Calculated properties

According to r²SCAN+D3(BJ)-ATM+SOC, Rh<sub>3</sub>P<sub>3</sub>I<sub>5</sub>Br [#157] has a formation enthalpy of -0.54 eV per atom.
According to PBEsol, Al<sub>7</sub>N<sub>4</sub>Sb<sub>3</sub> [#160] has a formation enthalpy of -0.63 eV per atom.
According to PET-MAD-S 1.6 (machine-learned potential), Cs<sub>4</sub>PdPtH<sub>4</sub> [#65] has a formation enthalpy of -0.32 eV per atom.
At the LDA level, AuPt2 [P-3m1] shows a formation enthalpy of 0.04 eV per atom.
According to LDA, Pt<sub>5</sub>Cd [#65] (remark: doubtful: it includes the strain energy of another functional's geometry) has a formation enthalpy of -0.12 eV per atom.
At the MS-B86bl level, NbRe4 [I4/mmm] shows a formation enthalpy of 0.11 eV per atom.
According to r²SCAN+D3(BJ)-ATM, Ba<sub>2</sub>RuAlO<sub>6</sub> [#225] (remark: not the ground state) has a formation enthalpy of -2.57 eV per atom.
According to PBEsol, Y<sub>2</sub>PtAg [#38] has a formation enthalpy of -0.78 eV per atom.
At the PBEsol level, Mg<sub>2</sub>PdGa<sub>3</sub> [#25] shows a formation enthalpy of -0.36 eV per atom.
At the r2SCAN level, ScGaO3 [R-3] shows a formation enthalpy of -2.93 eV per atom.
According to r2SCAN, TaNbMo [Imma] has a formation enthalpy of 0.02 eV per atom.
According to MS2, YHfPt<sub>4</sub>Si<sub>2</sub> [#187] (remark: doubtful: it includes the strain energy of another functional's geometry) has a formation enthalpy of -0.99 eV per atom.
According to PET-MAD-S 1.6 (machine-learned potential), Ga<sub>3</sub>AlSb<sub>4</sub> [#25] has a formation enthalpy of -0.24 eV per atom.
At the r2SCAN level, TeSe3O12 [P2] shows a formation enthalpy of -0.42 eV per atom.
According to r2SCAN, cobalt cyanamide [#166] has a formation enthalpy of 0.21 eV per atom.
At the PBEsol level, Au<sub>4</sub>ZnGe<sub>2</sub> [#123] shows a formation enthalpy of 0.00 eV per atom.
According to MS1, Ca<sub>3</sub>Cu<sub>2</sub>O<sub>5</sub> [#71] has a formation enthalpy of -2.11 eV per atom.
According to HSE06, Cs2OsO2Br4 [C2/m] has a formation enthalpy of -1.24 eV per atom.
According to PBEsol, InGaY<sub>4</sub>As<sub>6</sub> [#8] has a formation enthalpy of -0.79 eV per atom.
According to HSE06, GaAl<sub>3</sub>Sb<sub>3</sub>As [#6] (remark: doubtful: it includes the strain energy of another functional's geometry) has a formation enthalpy of -0.32 eV per atom.
Experimentally, NaAlH4 (I41/a) has a formation enthalpy of -0.195 eV/atom (298 K, crystalline). At the optB88-vdW level, NaAlH4 [Cmcm] shows a formation enthalpy of -0.24 eV per atom.
At the PET-OMAD-S (machine-learned potential) level, Cd<sub>2</sub>SnPbPSb<sub>3</sub> [#1] shows a formation enthalpy of 0.07 eV per atom.
According to PET-MAD-S 1.6 (machine-learned potential), Ba3Sb2S4Te2 [R-3m] (remark: doubtful: it includes the strain energy of another functional's geometry) has a formation enthalpy of -1.40 eV per atom.
At the PET-OMAD-S (machine-learned potential) level, Hg<sub>5</sub>Cu [#123] shows a formation enthalpy of 0.06 eV per atom.